Computed values

Within HSEsol, RuRh₄Al₅ (space group P4/mmm) is found to have a calculated bandgap energy of 0.00 eV.

BaAu₂SiSe₂Te₂ (space group C2) (on the lattice of BaAg2SiSe2Te2) was studied in hybrid DFT (HSE06), where its calculated bandgap energy equals 0.91 eV.

MgHgSe₂ (space group Cm) was studied in DFT (r2SCAN), where its calculated bandgap energy equals 1.03 eV.

Rb2PtS2 (space group Immm) was studied in optB86b-vdW, where its calculated bandgap energy equals 1.19 eV.

Within DD-PBE0, Mg₂SeS (space group P3m1) (1 + 1 superlattice) is found to have a calculated bandgap energy of 4.38 eV.

Within r2SCAN+D4, Ga₅AlN₆ (space group P3m1) is found to have a calculated bandgap energy of 2.68 eV.

Within RS-DDH, Cu₂O (space group Pn3̄m) (-1.5% biaxial strain in the (111) plane) is found to have a calculated bandgap energy of 1.53 eV. Measurements on unstrained Cu2O (Pn-3m) find a band gap of 2.17 eV (0 K, direct).

SrYSi₄ (space group I4̄m2) was studied in hybrid DFT (HSE06), where its calculated bandgap energy equals 0.00 eV.